Crystal; Space group; System; Functional; Ionization energy [eV]
HgTl2Te; R-3m, rhombohedral; (10-14) facet; r2SCAN+rVV10; 4.19
MgHgO2; R-3m, rhombohedral; (01-12) facet; r²SCAN; 6.06
orthorhombic distrontium germanide; -; (001) facet; r²SCAN; 2.47
rock salt lanthanum nitride; Fm-3m, cubic; (100) facet; r²SCAN; 2.97
AgMg2InSe4; Pmn2_1, orthorhombic; (110) facet; r2SCAN+rVV10; 6.00
SrBi2O6; P-31m; (0001) surface; r²SCAN; 5.60
CuGeAsS; Pmn2_1, orthorhombic; (010) facet; r²SCAN; 4.62
AgPtAsS2; Cmc2_1, orthorhombic; (010) facet; r²SCAN; 4.40
SrCa2CdO4; R-3m, rhombohedral; (01-18) facet; r²SCAN; 4.23
NaSbBr4; P2/c; (011) surface; r2SCAN+rVV10; 6.48
gamma-CoV2O6; P-1; (010) surface; r2SCAN+U; 7.49
Ag2CdSiS4; I-42m, tetragonal; (001) facet; r2SCAN+rVV10; 5.26
Mg2TeS; I-42d; (102) surface; r2SCAN+rVV10; 6.02
Ga2BiAs; I-42d, tetragonal; (110) facet; r2SCAN+rVV10; 4.61
SrP3; C2/m, monoclinic; (20-1) facet; r²SCAN; 2.99
rubidium lead bromide; Pnma, orthorhombic; (101) facet; r2SCAN+rVV10; 6.50